Calculated properties

According to phonons alone in PBEsol, at 300 K, Rh4Zn3Al in No. 229 has a mean free path of electrons at 300 K of 21.0 nm.

According to phonons alone in PBEsol, at 300 K, TiMoSi4 in F222 has a mean free path of electrons at 300 K of 9.4 nm.

According to phonons alone in PBEsol, at 300 K, CuBe in No. 221 has a mean free path of electrons at 300 K of 16.2 nm.

At the phonons alone in PBEsol, at 300 K level, Ti5Si2C3 MAX phase shows a mean free path of electrons at 300 K of 11.9 nm.

According to phonons alone in PBEsol, at 300 K, CoNi3Be5 in I4mm has a mean free path of electrons at 300 K of 15.0 nm.

According to phonons alone in PBEsol, at 300 K, Zr3B4S in P63/mmc has a mean free path of electrons at 300 K of 33.2 nm.

According to phonons alone in PBEsol, at 300 K, Ti4B2C2O in No. 164 has a mean free path of electrons at 300 K of 15.2 nm.

At the phonons alone in PBEsol, at 300 K level, VMo2 in No. 164 shows a mean free path of electrons at 300 K of 15.9 nm.

According to phonons alone in PBEsol, at 300 K, Ti4Be5Si3 in P2/m has a mean free path of electrons at 300 K of 10.5 nm.

According to phonons alone in PBEsol, at 300 K, Mg2BC in No. 160 has a mean free path of electrons at 300 K of 12.3 nm.

At the phonons alone in PBEsol, at 300 K level, Hf3RuOs2 in No. 164 shows a mean free path of electrons at 300 K of 59.0 nm.

According to the Boltzmann equation for a metal (on r²SCAN's electron-phonon coupling, with PBEsol's spin-orbit correction), Zr2CI2 in No. 166 has a mean free path of electrons at 300 K of 23.1 nm, a phonon-limited resistivity at 300 K in r2SCAN, with any correction for spin-orbit coupling of 48.78 μΩ cm, a resistivity at 300 K of a square wire 8 nm wide in r2SCAN, with any correction for spin-orbit coupling of 71.2 μΩ cm, a Drude lifetime of the electrons at 300 K in r2SCAN, with any correction for spin-orbit coupling of 35.4 fs, a ratio of the highest to the lowest resistivity by direction in r2SCAN, with any correction for spin-orbit coupling of 40.10 and a phonon-limited resistivity at 300 K along the best direction in r2SCAN, with any correction for spin-orbit coupling of 32.92 μΩ cm.

At the phonons alone in PBEsol, at 300 K level, KZr11N12 in No. 164 shows a mean free path of electrons at 300 K of 4.4 nm.

According to phonons alone in PBEsol, at 300 K, Li3Pd4Be16Al in P-43m has a mean free path of electrons at 300 K of 14.8 nm.

At the phonons alone in r²SCAN, at 300 K level, Ti8C4N3 in No. 12 shows a mean free path of electrons at 300 K of 8.0 nm.

At the phonons alone in PBEsol, at 300 K level, L10 PdZn shows a mean free path of electrons at 300 K of 33.1 nm.

At the phonons alone in PBEsol, at 300 K level, Nb2SnB in P63/mmc shows a mean free path of electrons at 300 K of 8.2 nm.

According to phonons alone in PBEsol, at 300 K, Mg2HfB6 in No. 65 has a mean free path of electrons at 300 K of 17.9 nm.

At the phonons alone in PBEsol, at 300 K level, ZrN in P63/mmc shows a mean free path of electrons at 300 K of 10.1 nm.

According to phonons alone in PBEsol, at 300 K, Sn5Sb6 in No. 166 has a mean free path of electrons at 300 K of 9.2 nm.

According to phonons alone in r²SCAN, at 300 K, Sc2SnN in No. 194 has a mean free path of electrons at 300 K of 11.4 nm.

According to phonons alone in PBEsol, at 300 K, Na5Ca2LaN2 in No. 166 has a mean free path of electrons at 300 K of 21.6 nm.

According to phonons alone in PBEsol, at 300 K, Tb2Ni6InAl9 in No. 191 has a mean free path of electrons at 300 K of 12.4 nm.

According to phonons alone in PBEsol, at 300 K, SrCaN in No. 160 has a mean free path of electrons at 300 K of 31.8 nm.

According to phonons alone in PBEsol, at 300 K, HfZrO in P31m has a mean free path of electrons at 300 K of 6.6 nm.

At the phonons alone in PBEsol, at 300 K level, ScCoB4 in Pbam shows a mean free path of electrons at 300 K of 6.2 nm.

At the phonons alone in r²SCAN, at 300 K level, LiPd2Cu2 in No. 38 shows a mean free path of electrons at 300 K of 32.2 nm.

At the phonons alone in r²SCAN, at 300 K level, NbMoCN in No. 25 shows a mean free path of electrons at 300 K of 26.6 nm.

According to phonons alone in PBEsol, at 300 K, MoPt2 in No. 71 has a mean free path of electrons at 300 K of 7.2 nm.

At the phonons alone in PBEsol, at 300 K level, Na5Ca2N in R-3m shows a mean free path of electrons at 300 K of 28.9 nm.

At the phonons alone in PBEsol, at 300 K level, LiCu2O3 in No. 59 shows a mean free path of electrons at 300 K of 7.9 nm.

According to phonons alone in r²SCAN, at 300 K, half-Heusler MgAgSb has a mean free path of electrons at 300 K of 17.2 nm.